Computed values

We ran r2SCAN on an Ag interstitial in trigonal In₂Sc₄O₉ (space group P3̄c1, #165) and found that its change in total cell magnetisation on addition of one silver atom is 0.00 Bohr magnetons. When an Ag interstitial in monoclinic ZrO₂ is calculated with r2SCAN, the change in total cell magnetisation on addition of one silver atom is 0.00 Bohr magnetons.